Computed values

compound & case & functional & remark & result \\
\hline
clean copper (111) surface & reaction [C4H9S]* + Co(CO)3(NO) → [C4H9S]Co(CO)2(NO)* + CO at a full inhibitor layer of butanethiol (bound by BuSH → C4H9S* + ½ H2; 6.1 per nm²), less one molecule per cell,, surface cell area 1.48 nm² & r2SCAN+rVV10 & not checked against measurements; the top may be a constrained point on the way into the layer & energy of the transition state with respect to the separated reactants 0.57 eV; barrier height measured from the adsorbed state 1.06 eV \\
hydroxylated (0001) face of hexagonal La$_{2}$O$_{3}$ at an areal OH density of 10.0 nm⁻² & reaction O-H* + Ru(EtCp)2 → O-Ru(EtCp)* + EtCpH (Ru(EtCp)2 = bis(ethylcyclopentadienyl)ruthenium) at a full inhibitor layer of butanethiol (bound by BuSH + OH* → C4H9S* + H2O; 5.8 per nm²), surface cell area 1.20 nm² & HSE06-D3(BJ)//r2SCAN+rVV10 & not checked against measurements; from a constrained structure, not a true saddle; the slab has a lower form; the surface has many forms, and lower ones may exist & energy of the transition state with respect to the separated reactants 12.15 eV; ΔE$_{TS}$, inhibited minus uninhibited surface, each at its best site 10.83 eV \\
TiN (100), bare & reaction Mo(CO)6 → Mo(CO)5* + CO* at a full inhibitor layer of 1,3-dimethylimidazol-2-ylidene (bound by IMe → C5H7N2* + ½ H2; 3.4 per nm²), less one molecule per cell,, surface cell area 1.78 nm² & r2SCAN+rVV10 & not checked against measurements; from a constrained structure, not a true saddle & energy of the transition state with respect to the separated reactants -0.39 eV; barrier height measured from the adsorbed state 0.69 eV; ΔE$_{TS}$, inhibited minus uninhibited surface, each at its best site 0.70 eV \\
W(110), with half a layer of O in threefold hollows (2×1) & reaction [C6H6N]* + HfCl4 → Cl* + [C6H6N]HfCl3* at a full inhibitor layer of aniline (bound by aniline → C6H6N* + ½ H2; 3.5 per nm²), less one molecule per cell,, 1.70 nm² cell & optB88-vdW//r2SCAN+rVV10 & not checked against measurements; from a constrained structure, not a true saddle & energy of the transition state with respect to the separated reactants -0.54 eV; barrier height measured from the adsorbed state 0.34 eV \\
OH-terminated amorphous SiO$_{2}$ (4.1 OH nm⁻²) & reaction [C6H5O]* + MoCl5 → Cl* + [C6H5O]MoCl4 at a full inhibitor layer of phenol (bound by phenol + OH* → C6H5O* + H2O; 4.1 per nm²), surface cell area 1.45 nm² & r2SCAN+rVV10 & not checked against measurements; one patch of a glass that a learned potential made; the slab has a lower form & energy of the transition state with respect to the separated reactants 1.97 eV; barrier height measured from the adsorbed state 2.67 eV; energy change of reaction from isolated reactants to adsorbed products 0.19 eV; reaction energy from the separated reactants to the separated products 0.63 eV \\
clean ruthenium (0001) surface & reaction Hf(NMe2)4 → C8H23HfN4* + H* (by C-H scission; Hf(NMe2)4 = tetrakis(dimethylamido)hafnium) at a full inhibitor layer of (diethylamino)trimethylsilane (bound by SiMe3(NEt2) → SiC7H18N* + ½ H2; 1.9 per nm²), less one molecule per cell,, surface cell area 1.57 nm² & r2SCAN+rVV10 & not checked against measurements; an unconfirmed saddle & energy of the transition state with respect to the separated reactants -2.95 eV; barrier height measured from the adsorbed state 0.43 eV; ΔE$_{TS}$, inhibited minus uninhibited surface, each at its best site 0.62 eV \\
amorphous MoO3 with 4.1 OH per nm² (a model of molybdenum's native oxide) & reaction O-H* + Ru(EtCp)2 → O-Ru(EtCp)* + EtCpH (Ru(EtCp)2 = bis(ethylcyclopentadienyl)ruthenium) at a full inhibitor layer of butanethiol (bound by BuSH + OH* → C4H9S* + H2O; 4.1 per nm²), less one molecule per cell,, 1.46 nm² cell & rev-vdW-DF2//r2SCAN+rVV10 & not checked against measurements; a spectator ligand has slipped on or left its metal; from a constrained structure, not a true saddle; one patch of a glass that a learned potential made & energy of the transition state with respect to the separated reactants 1.14 eV; barrier height measured from the adsorbed state 2.03 eV; ΔE$_{TS}$, inhibited minus uninhibited surface, each at its best site 1.13 eV \\
disordered RuO2 layer on Ru(0001), with 3.8 OH per nm² (a model of ruthenium's native oxide) & reaction Ru(EtCp)2 → C14H17Ru* + H* (by C-H scission; Ru(EtCp)2 = bis(ethylcyclopentadienyl)ruthenium) at a full inhibitor layer of acetic acid (bound by AcOH + OH* → C2H3O2* + H2O; 3.8 per nm²), less one molecule per cell,, 1.57 nm² cell & rev-vdW-DF2//r2SCAN+rVV10 & not checked against measurements; from a constrained structure, not a true saddle; its electronic state is in doubt; one patch of a glass that a learned potential made; the reference layer relaxed to a lower form & energy of the transition state with respect to the separated reactants 1.01 eV; barrier height measured from the adsorbed state 1.78 eV; ΔE$_{TS}$, inhibited minus uninhibited surface, each at its best site 1.20 eV \\
bare Co(0001) & reaction CoCp2 → Co(C5H5)* + C5H5* (CoCp2 = bis(cyclopentadienyl)cobalt) at a full inhibitor layer of butanethiol (bound by BuSH → C4H9S* + ½ H2; 6.1 per nm²), less one molecule per cell,, 1.47 nm² cell & r2SCAN+rVV10 & not checked against measurements; a surface atom is drawn up, over an unknown barrier; from a constrained structure, not a true saddle; the inhibitors move aside, over an unknown barrier & energy of the transition state with respect to the separated reactants 3.54 eV; barrier height measured from the adsorbed state 4.07 eV; ΔE$_{TS}$, inhibited minus uninhibited surface, each at its best site 4.72 eV \\
0.50 ML O/Mo(110) in the (2×1) phase (3-fold hollow sites) & reaction [C6H6N]* + HfCl4 → Cl* + [C6H6N]HfCl3* at a full inhibitor layer of aniline (bound by aniline → C6H6N* + ½ H2; 3.9 per nm²), surface cell area 1.82 nm² & optB88-vdW//r2SCAN+rVV10 & not checked against measurements; the top may be a constrained point on the way into the layer & energy of the transition state with respect to the separated reactants 0.69 eV \\
amorphous Si$_{2}$N$_{2}$O (1.7 NH$_{2}$/nm², 3.4 OH/nm², 3.4 NH/nm²) & reaction N-H* + Hf(OtBu)4 → N-Hf(OtBu)3* + tBuOH (Hf(OtBu)4 = tetrakis(tert-butoxo)hafnium), surface cell area 1.18 nm² & r2SCAN+rVV10 & this method missed its lab check on barriers; crowded by its periodic images; its edge-sharing tetrahedra may be unusually reactive; one patch of a glass that a learned potential made; the slab has a lower form & energy of the transition state with respect to the separated reactants -0.66 eV \\
amorphous HfO$_{2}$ with 6.7 × 10¹⁴ F atoms/cm² & reaction F* + MoO2Cl2 → MoO2FCl2* (bound by one of its O in the place of that F), surface cell area 1.19 nm² & r2SCAN+rVV10 & this method missed its lab check on barriers; a lower path may exist; one patch of a glass that a learned potential made; the slab has a lower form & energy of the transition state with respect to the separated reactants -0.35 eV \\
wurtzite CoO(0001) with 5.7 bridging OH per nm² (a model of native cobalt oxide) & reaction [C2H5O]* + Hf(NMe2)4 → NMe2* + [C2H5O]Hf(NMe2)3 (Hf(NMe2)4 = tetrakis(dimethylamido)hafnium) at a full inhibitor layer of ethanol (bound by EtOH + OH* → C2H5O* + H2O; 5.7 per nm²), less one molecule per cell,, surface cell area 1.40 nm² & r2SCAN+rVV10 & not checked against measurements; from a constrained structure, not a true saddle & energy of the transition state with respect to the separated reactants 0.08 eV; barrier height measured from the adsorbed state 0.74 eV \\
bare WC(0001), ending in W & reaction Ru(EtCp)2 → C14H17Ru* + H* (by C-H scission; Ru(EtCp)2 = bis(ethylcyclopentadienyl)ruthenium) at a full inhibitor layer of (dimethylamino)trimethylsilane (bound by SiMe3(NMe2) → SiC4H12N* + CH3*; 1.1 per nm²), 0.88 nm² cell & rev-vdW-DF2//r2SCAN+rVV10 & not checked against measurements; an unconfirmed saddle & energy of the transition state with respect to the separated reactants -0.08 eV; ΔE$_{TS}$, inhibited minus uninhibited surface, each at its best site 2.39 eV \\
bare cubic TaN(100), distorted & reaction Ru(EtCp)(dmpd) → Ru(EtCp)* + dmpd* (Ru(EtCp)(dmpd) = (2,4-dimethylpentadienyl)(ethylcyclopentadienyl)ruthenium), surface cell area 1.54 nm² & optB88-vdW//r2SCAN+rVV10 & r2SCAN+rVV10 missed its lab check on barriers; a higher saddle may lie on the way; a structure isn't fully relaxed; an unconfirmed saddle; its electronic state is in doubt; the ideal slab's distortion is peculiar to this cell & energy of the transition state with respect to the separated reactants -1.32 eV \\
amorphous Al2O3 with 7.2 OH per nm² & reaction GaCl3 → GaCl2* + Cl* at a full inhibitor layer of aniline (bound by aniline + OH* → C6H6N* + H2O; 4.5 per nm²), 1.11 nm² cell & optB88-vdW//r2SCAN+rVV10 & not checked against measurements; one patch of a glass that a learned potential made; the slab has a lower form & energy of the transition state with respect to the separated reactants 0.44 eV; barrier height measured from the adsorbed state 1.07 eV; ΔE$_{TS}$, inhibited minus uninhibited surface, each at its best site 2.08 eV \\
hydroxylated wurtzite ZnO(0001) (5.6 bridging OH/nm²) & reaction MoCl5 → MoCl4* + Cl* at a full inhibitor layer of aniline (bound by aniline + OH* → C6H6N* + H2O; 4.9 per nm²), less one molecule per cell,, surface cell area 1.44 nm² & r2SCAN+rVV10 & not checked against measurements; the inhibitors move aside, over an unknown barrier; the polar slab has an unscreened field; the top may be a constrained point on the way into the layer; the top of the way in, as none of the reaction's own was located & energy of the transition state with respect to the separated reactants -0.76 eV; ΔE$_{TS}$, inhibited minus uninhibited surface, each at its best site 3.52 eV \\